Compound	System	Method	Remark	Areal density of Zr(film)–O(electrode) contacts [per nm²]	Shortest distance from a film zirconium atom to an electrode oxygen atom [Å]	Average Zr(film)–O(electrode) bond length [Å]	Areal density of Hf(film)–Ir(electrode) contacts [per nm²]	Shortest distance from a film hafnium atom to an electrode iridium atom [Å]	Average Hf(film)–Ir(electrode) bond length [Å]
shorted FeCAP made of (001)-oriented Pca21 Hf0.5Zr0.5O2 and (100)-oriented, oxygen-terminated IrO2 electrodes	8 cation planes thick, ordered alloy, rutile IrO2 strained to fit the film, abrupt single-domain model, polarization counted from cubic fluorite, with 1/2 O added and 1/2 H added for each outermost cation at its top interface, polarized toward the top interface, at the interface that the polarization points toward	r2SCAN+rVV10	not checked against measurements; the film reconstructed here	5.0	2.16	2.37	6.3	2.87	3.32